First-principles data

[r2SCAN+rVV10] Ag2BeSnTe4 (space group I-42m), interstitial P: binding energy of a single interstitial P atom = -1.51 eV, relaxation volume of one P interstitial = 20.9 Å3, Δμ_tot of the cell upon incorporation of a single P atom = 0.91 Bohr magnetons
[r2SCAN+rVV10] YBO3 (space group Pnma): ρ = 4.13 g/cm3, decomposition energy (negative if stable) = 54 meV per atom, atomisation energy per atom = 7.21 eV per atom
[r²SCAN] MoTiZr (space group Imma): bulk elastic modulus = 146 GPa
[r2SCAN+rVV10] BaK2SnTe4 (space group I-42m): E_f = -1.16 eV per atom